We ran r²SCAN+rVV10 on PrO$_4$N [#54] (remark: 4f levels left out) and found that its calculated E$_{gap}$ is 3.25 eV.

When Ti$_4$C$_2$H$_3$ [#156] is calculated with DFT (r2SCAN), the net magnetization is 0.00 μB/atom.

We ran r²SCAN+D4, averaged at 300 K on IrTe$_6$Br$_3$ [#167] and found that its average hole effective mass is 1.08 m₀.

When Y$_2$P [#166] is calculated with r²SCAN+rVV10, the enthalpy of formation is -1.19 eV/atom.

When Ti$_2$LaLiO$_6$ [#146] is calculated with hybrid DFT (HSE06), the calculated direct band gap is 4.34 eV.

When Cd$_7$Se$_6$Br$_2$ [#115] is calculated with r²SCAN+D4, the electron band mass is 0.16 m₀.

We ran hybrid DFT (HSE06) on CdOsSrH$_6$ [#216] and found that its calculated direct band gap is 3.99 eV.

We ran an optimally tuned hybrid (PBE-based) on NaNbO$_4$H$_2$ [#7] and found that its tuned short-range Fock exchange fraction α is 22.6 % and its spread of the WF selected for tuning is 1.11 Å².